Computed values

r²SCAN predicts that SrCa3Ti3VN8 (space group P21/m, no. 11) has a computed band gap of 0.0 eV. r2SCAN+rVV10 predicts that hexagonal NiSe (space group P63/mmc) has a computed band gap of 0.2 eV. r2SCAN+rVV10 gives Li24Zr6O19(O2)5 (space group Cm, no. 8) a computed band gap of 2.9 eV. r²SCAN gives GdIn2O4 (space group P31m, no. 157) a computed band gap of 0.0 eV.